With LAK on r2SCAN geometries, we obtain for an O atom (bonded to 2 In and 1 Ga; to 2 In and 2 Ga without the defect; 1.59 Å from the defect) at interstitial H (charge +1; as a hydroxyl; nearest metals Ga at 2.4 Å, Ga at 2.5 Å, In at 2.6 Å, In at 2.9 Å and In at 3.1 Å) in amorphous In-Ga oxide (In:Ga = 1:2) (remark: such values missed their lab check; a learned potential made the glass; the sign means little, as η is near 1) a quadrupole coupling C_Q of ¹⁷O of -3.40 MHz.
Calculations on the reaction Ru(C6H6)(chd)* → Ru(cyclo[CCHCHCHCHCH])(chd)* + H* on Ru(0001) precovered with 1.3 C6H6 per nm² (1.59 nm² cell, chd: 1,3-cyclohexadiene) with rev-vdW-DF2 (remark: this method missed its lab check on clean surfaces' barriers; the barrier may be too high, as the path starts above the reactants' lowest state; any barrier to entering the layer is left out) yield an energy of the transition state relative to the gas-phase reactant of -0.61 eV.